First-principles data

Compound & Space group & System & Method & Remark & Result \\
\hline
Ti2AlC & P63/mmc & H trapped at a vacancy of C, H next to 6 Ti & r2SCAN & - & vibrational energy ħω of H in the fixed host (lowest of three modes) 84 meV; vibrational energy ħω of H in the fixed host (middle of three modes) 108 meV; vibrational energy ħω of H in the fixed host (highest of three modes) 108 meV \\
ZrSi2 & Cmcm & hydrogen hopping between interstitial positions, at the highest saddle for diffusion in three dimensions, H next to 2 Si and 2 Zr & r2SCAN & - & vibrational energy ħω of H in the fixed host (lower of two modes across the path) 138 meV; vibrational energy ħω of H in the fixed host (higher of two modes across the path) 194 meV \\
Al3Sc & Pm-3m & hydrogen at an interstitial site, another low site, H next to 6 Al, 2.04 Å from the nearest ideal Al site & r2SCAN & - & vibrational energy ħω of H in the fixed host (lowest of three modes) 101 meV; vibrational energy ħω of H in the fixed host (middle of three modes) 101 meV; vibrational energy ħω of H in the fixed host (highest of three modes) 101 meV \\
CuAl2 & I4/mcm & hydrogen hopping between interstitial positions, at the highest saddle for diffusion in three dimensions, H next to 4 Al and 1 Cu & r2SCAN & - & vibrational energy ħω of H in the fixed host (lower of two modes across the path) 84 meV; vibrational energy ħω of H in the fixed host (higher of two modes across the path) 132 meV \\
RhAl & Pm-3m & H bound to the Rh vacancy, H next to 1 Rh and 4 Al & r2SCAN & - & vibrational energy ħω of H in the fixed host (lowest of three modes) 89 meV; vibrational energy ħω of H in the fixed host (middle of three modes) 89 meV; vibrational energy ħω of H in the fixed host (highest of three modes) 215 meV \\
TaB2 & P6/mmm & H bound to the Ta vacancy, H next to 1 B & r2SCAN & the real crystal is probably full of vacancies, unlike this ideal one & vibrational energy ħω of H in the fixed host (lowest of three modes) 102 meV; vibrational energy ħω of H in the fixed host (middle of three modes) 118 meV; vibrational energy ħω of H in the fixed host (highest of three modes) 176 meV \\
Ti2N & P42/mnm & hydrogen hopping between interstitial positions, at the highest saddle for diffusion in three dimensions, H next to 4 Ti and 2 N & r2SCAN & - & vibrational energy ħω of H in the fixed host (lower of two modes across the path) 189 meV; vibrational energy ħω of H in the fixed host (higher of two modes across the path) 251 meV \\
Ru & P63/mmc & H trapped at a vacancy, H next to 3 Ru & r2SCAN & - & vibrational energy ħω of H in the fixed host (lowest of three modes) 102 meV; vibrational energy ħω of H in the fixed host (middle of three modes) 102 meV; vibrational energy ħω of H in the fixed host (highest of three modes) 144 meV \\
VSi2 & P6222 & hydrogen at an interstitial site, most stable site, H next to 2 V and 2 Si & r2SCAN & - & vibrational energy ħω of H in the fixed host (lowest of three modes) 123 meV; vibrational energy ħω of H in the fixed host (middle of three modes) 137 meV; vibrational energy ħω of H in the fixed host (highest of three modes) 187 meV \\
TiAl3 & I4/mmm & H bound to the Al vacancy, the lowest of the inequivalent Al sites, H next to 2 Ti and 2 Al & r2SCAN & - & vibrational energy ħω of H in the fixed host (lowest of three modes) 49 meV; vibrational energy ħω of H in the fixed host (middle of three modes) 94 meV; vibrational energy ħω of H in the fixed host (highest of three modes) 133 meV \\
TiSi & Pnma & H migration by the interstitial mechanism, at the highest saddle for diffusion along [010], H next to 1 Si and 2 Ti & r2SCAN & - & vibrational energy ħω of H in the fixed host (lower of two modes across the path) 120 meV; vibrational energy ħω of H in the fixed host (higher of two modes across the path) 269 meV \\
MoN & Pnma & hydrogen at an interstitial site, most stable site, H next to 3 Mo and 4 N & r2SCAN & - & vibrational energy ħω of H in the fixed host (lowest of three modes) 151 meV; vibrational energy ħω of H in the fixed host (middle of three modes) 154 meV; vibrational energy ħω of H in the fixed host (highest of three modes) 214 meV \\